crystal & space group & theory & result \\
\hline
Hf4AlP & I422, tetragonal & r2SCAN & Al–P nearest-neighbor distance 2.59 Å; Hf–Al nearest-neighbor distance 2.81 Å \\
AuPaCl6 & P-1, triclinic & r2SCAN+rVV10 & Au–Cl nearest-neighbor distance 2.30 Å; Pa–Cl nearest-neighbor distance 2.51 Å \\
Ti3Fe4Al & P4/mmm, tetragonal & r2SCAN & Ti–Fe nearest-neighbor distance 2.48 Å; Fe–Al nearest-neighbor distance 2.52 Å \\
Nb4MnRu3 & P4/mmm, tetragonal & r2SCAN & Nb–Mn nearest-neighbor distance 2.64 Å; Nb–Ru nearest-neighbor distance 2.70 Å \\
Pd7Ag & Fm-3m, cubic & r2SCAN & Pd–Ag nearest-neighbor distance 2.78 Å; nearest-neighbour Pd–Pd distance 2.78 Å \\
KIrO3 & Pn-3 & r2SCAN & Ir–O nearest-neighbor distance 1.93 Å; K–O nearest-neighbor distance 2.60 Å \\
Ag2As2O7 & C2/c & r2SCAN & As–O nearest-neighbor distance 1.66 Å; Ag–O nearest-neighbor distance 2.08 Å \\
YMoON2 & P1, triclinic & r2SCAN & Mo–N nearest-neighbor distance 1.82 Å; Mo–O nearest-neighbor distance 2.08 Å; Y–O nearest-neighbor distance 2.22 Å \\
BaCaZnP2 & Cmc2_1, orthorhombic & r2SCAN+rVV10 & Zn–P nearest-neighbor distance 2.34 Å; Ca–P nearest-neighbor distance 2.93 Å; Ba–P nearest-neighbor distance 3.19 Å \\
La2Ag2O2TeS & P4mm, tetragonal & r2SCAN & La–O nearest-neighbor distance 2.39 Å; Ag–S nearest-neighbor distance 2.69 Å; Ag–Te nearest-neighbor distance 2.89 Å \\
ZrTi4Co & C2/m, monoclinic & r2SCAN & Ti–Co nearest-neighbor distance 2.47 Å; Zr–Co nearest-neighbor distance 2.76 Å \\
ScZr2 & C2/c & r2SCAN & nearest-neighbour Zr–Zr distance 3.16 Å; Sc–Zr nearest-neighbor distance 3.18 Å \\